Simulation summary

- Mg3RhAg in Cmcm: r2SCAN Rh 4d partial density of states at the Fermi level per eV per Rh atom 0.55, Ag 4d partial density of states at the Fermi level per eV per Ag atom 0.043
- Y2Pt4Zn3Ga in P-4m2: r2SCAN Y 4d partial density of states at the Fermi level per eV per Y atom 0.74, Pt 5d partial density of states at the Fermi level per eV per Pt atom 0.22, Zn 3d partial density of states at the Fermi level per eV per Zn atom 0.015, Ga 4s partial density of states at the Fermi level per eV per Ga atom 0.088, Ga 4p partial density of states at the Fermi level per eV per Ga atom 0.59
- Zr2TiNb in Fm-3m: r2SCAN Zr 4d partial density of states at the Fermi level per eV per Zr atom 0.86, Ti 3d partial density of states at the Fermi level per eV per Ti atom 0.78, Nb 4d partial density of states at the Fermi level per eV per Nb atom 0.89
- CaSc2In9 in P4/mmm: r2SCAN Ca 3d partial density of states at the Fermi level per eV per Ca atom 0.41, Sc 3d partial density of states at the Fermi level per eV per Sc atom 0.79, In 5s partial density of states at the Fermi level per eV per In atom 0.12, In 5p partial density of states at the Fermi level per eV per In atom 0.28
- Nb3Mn in Immm: r2SCAN Nb 4d partial density of states at the Fermi level per eV per Nb atom 0.79, Mn 3d partial density of states at the Fermi level per eV per Mn atom 0.73
- Sr3CaPt2 in C2/m: r2SCAN Sr 4d partial density of states at the Fermi level per eV per Sr atom 0.31, Ca 3d partial density of states at the Fermi level per eV per Ca atom 0.20, Pt 5d partial density of states at the Fermi level per eV per Pt atom 0.047
- La3Fe2Ru4 in P-1: r2SCAN La 5d partial density of states at the Fermi level per eV per La atom 0.40, La 4f partial density of states at the Fermi level per eV per La atom 0.071, Fe 3d partial density of states at the Fermi level per eV per Fe atom 0.62, Ru 4d partial density of states at the Fermi level per eV per Ru atom 1.08
- La3Rh4Zn4 in Immm: r2SCAN La 5d partial density of states at the Fermi level per eV per La atom 0.54, La 4f partial density of states at the Fermi level per eV per La atom 0.078, Rh 4d partial density of states at the Fermi level per eV per Rh atom 0.38, Zn 3d partial density of states at the Fermi level per eV per Zn atom 0.009
- ZrV2Ni4As4 in Pm: r2SCAN Zr 4d partial density of states at the Fermi level per eV per Zr atom 0.49, V 3d partial density of states at the Fermi level per eV per V atom 0.76, Ni 3d partial density of states at the Fermi level per eV per Ni atom 0.31, As 4s partial density of states at the Fermi level per eV per As atom 0.013, As 4p partial density of states at the Fermi level per eV per As atom 0.15
- Ca2HfTaP4 in P2/m: r2SCAN Ca 3d partial density of states at the Fermi level per eV per Ca atom 0.12, Hf 5d partial density of states at the Fermi level per eV per Hf atom 0.37, Ta 5d partial density of states at the Fermi level per eV per Ta atom 0.91, P 3p partial density of states at the Fermi level per eV per P atom 0.12
- Pt4Zn7Ga in P-1: r2SCAN Pt 5d partial density of states at the Fermi level per eV per Pt atom 0.20, Zn 3d partial density of states at the Fermi level per eV per Zn atom 0.008, Ga 4s partial density of states at the Fermi level per eV per Ga atom 0.052, Ga 4p partial density of states at the Fermi level per eV per Ga atom 0.42
- Ag7Au2 in P-62m: r2SCAN Ag 4d partial density of states at the Fermi level per eV per Ag atom 0.036, Au 5d partial density of states at the Fermi level per eV per Au atom 0.061
- MgNi2H3 in Cmce: r2SCAN Ni 3d partial density of states at the Fermi level per eV per Ni atom 0.41, H 1s partial density of states at the Fermi level per eV per H atom 0.047
- Mg3Ir2In2 in R-3m: r2SCAN Ir 5d partial density of states at the Fermi level per eV per Ir atom 0.54, In 5s partial density of states at the Fermi level per eV per In atom 0.064, In 5p partial density of states at the Fermi level per eV per In atom 0.56
- Au3Al2 in Pnma: r2SCAN Au 5d partial density of states at the Fermi level per eV per Au atom 0.061, Al 3p partial density of states at the Fermi level per eV per Al atom 0.25
- La3Sb2O in Pnma: r2SCAN+rVV10 La 5d partial density of states at the Fermi level per eV per La atom 0.99, La 4f partial density of states at the Fermi level per eV per La atom 0.089, Sb 5s partial density of states at the Fermi level per eV per Sb atom 0.004, Sb 5p partial density of states at the Fermi level per eV per Sb atom 0.087, O 2p partial density of states at the Fermi level per eV per O atom 0.056